Within r²SCAN, without spin-orbit coupling, at 300 K, Tl2Ge2O7 [P21/c, no. 14] is found to have an electron DOS mass of 0.20 m_0 and a hole DOS mass of 3.36 m_0.